| Compound | Symmetry | Functional | Remark | ΔEf [eV atom⁻¹] | observed |
|---|---|---|---|---|---|
| C14H10N4S4 | C2/m | HSE06+D3(BJ) | doubtful: it includes the strain energy of another functional's geometry | 0.14 | - |
| As1 C2 Ge1 Mn4 | P-6m2 | DFT-PBEsol | - | -0.14 | - |
| O9 Si4 Sn1 | C2 | MACE-MPA-0 (machine-learned potential) | - | -2.63 | - |
| Ag3 Pd5 Sn4 Zr4 | P-43m | PET-OMat-S (machine-learned potential) | - | -0.49 | - |
| Au2 Co7 | P-31m | DFT-HSE06 | doubtful: it includes the strain energy of another functional's geometry | 0.06 | - |
| Sc2Zn3Si | Fmmm | optB88-vdW | doubtful: it includes the strain energy of another functional's geometry | -0.46 | - |
| Ni8 Rh1 Ti2 | C2/m | DFT-HSE06 | doubtful: it includes the strain energy of another functional's geometry | -0.23 | - |
| Ge1 Te5 | Cmcm | r²SCAN+rVV10 | - | 0.20 | - |
| LiGeBiSe3 | Cm | DFT-HSE06 | - | -0.55 | - |
| Mn5 Ru1 | P-62m | DFT-PBEsol | - | -0.01 | - |
| WMo5 | P-3m1 | PET-OMAD-S (machine-learned potential) | - | 0.00 | - |
| Hf4S6SeTe | P3m1 | rev-vdW-DF2 | - | -1.56 | - |
| rubidium germanium chloride (RbGeCl3) | R-3 | DFT-PBEsol | - | -1.32 | - |
| Pd6 Sc1 Ti1 | P4/mmm | OFR2 | - | -0.77 | - |
| Co6 Ni1 Pd1 | Pmm2 | r²SCAN-L | - | 0.04 | - |
| Si5 Sn1 | Fmm2 | DFT-PBEsol | - | 0.17 | - |
| YCo5 | P6/mmm | MACE-MPA-0 (machine-learned potential) | - | -0.10 | - |
| Ag1 Au1 Cl5 Cs2 F1 | Fmm2 | BEEF-vdW | doubtful: it includes the strain energy of another functional's geometry | -1.34 | - |
| F2 H1 K1 | R-3m | SevenNet-0 (machine-learned potential) | - | -2.29 | F2 H1 K1 (alpha): formation enthalpy = -927.68 kJ/mol, or -2.4037 eV/atom (298 K) |
| Zn5SSe3Te | R3m | PET-OMat-S (machine-learned potential) | - | -0.36 | - |
| C1 Cu1 Y1 | P4_2/mmc | DFT-HSE06 | - | -0.23 | - |
| Ga1 Tl2 Zr1 | I4/mmm | OFR2 | - | -0.07 | - |
| Be2Cl3I | Cm | MACE-MPA-0+D3(BJ) (machine-learned potential) | - | -1.39 | - |
| Co3 Nb1 Zn2 | P4/mmm | PET-OMat-S (machine-learned potential) | - | -0.06 | - |